Simulation summary

Formula & Space group & Functional & Calculated least direct gap [eV] \\
\hline
CuBe2InTe4 & I-4 & DFT-HSE06 & 1.79 \\